First-principles data

With PBE, we obtain for Nb4AsP3 in Cc, no. 9 a calculated gap between filled and empty levels of 0.000 eV.
With LDA, we obtain for the point defect Se_{As} in a sheet of As (at an equibiaxial in-plane strain of +2%, 1 of every 32 replaced) a calculated gap between filled and empty levels of 0.000 eV.
Calculations on the point defect Si_{C} in a sheet of C (on 1 of 32 sublattice sites) with HSE06 yield a calculated gap between filled and empty levels of 0.163 eV.
Calculations on the point defect Bi_{Ta} in tantalum telluride (TaTe4) in C2/c, no. 15 (on 1 of 6 sublattice sites) with PBE yield a calculated gap between filled and empty levels of 0.000 eV.
With PBE+D3(BJ)-ATM, we obtain for the point defect Ta_{Sn} in SnSSe in P-3m1, no. 164 (doped with 25% tantalum, biaxially strained by -0.8% in the ordered crystal's own (0001) plane) (remark: doubtful: the moment doesn't fit the electron count, so bands are partly filled on this k-mesh) a calculated gap between filled and empty levels of 0.000 eV.
Calculations on the point defect Ni_{Mn} in CaMnAsBi in I-4m2, no. 119 (at a (001) biaxial strain of +3% (ordered structure's axes), site fraction 1/10) with PBE (remark: doubtful: the moment doesn't fit the electron count, so bands are partly filled on this k-mesh) yield a calculated gap between filled and empty levels of 0.000 eV.
Calculations on a neutral B vacancy in AlB3P4 in P-43m (32-atom cell) with PBE+D3(BJ) (remark: doubtful: the moment doesn't fit the electron count, so bands are partly filled on this k-mesh) yield a calculated gap between filled and empty levels of 0.000 eV.
With r2SCAN, we obtain for a neutral Ge vacancy (site 5 of 8) in SiGe in P21 (32-atom cell) a calculated gap between filled and empty levels of 0.000 eV and a calculated widest gap near the Fermi level of 0.200 eV. In the lab, Si0.5Ge0.5 (alloy, amorphous) shows an optical gap of 1.43 eV (film, hydrogenated a-Si,Ge:H, about 50 at.% Ge, magnetron sputtered, Tauc plot).
With PBE, we obtain for a neutral Si interstitial in GeSiCSn in P3m1 (32-atom cell) a calculated gap between filled and empty levels of 0.000 eV.
With HSE06, we obtain for the neutral point defect F_{i} in Mo2Se3Te in P3m1, no. 156 (24-atom host supercell) a calculated gap between filled and empty levels of 0.359 eV, a net spin moment of the cell of 0.998 μB and a largest spin moment on one atom of 0.220 μB.
With HSE06@PBE, we obtain for the neutral point defect Vac_{H} (site 2 of 2) in a sheet of CaH4CdO4 (20-atom host supercell) a calculated gap between filled and empty levels of 2.305 eV, a net spin moment of the cell of 1 μB and a largest spin moment on one atom of 0.421 μB.
Calculations on the point defect N_{O} (next to 3 Ni) in nickel zinc oxide (Ni3Zn2O8) in P63mc, no. 186 (on 1 of 16 sublattice sites) with PBE yield a calculated gap between filled and empty levels of 0.000 eV.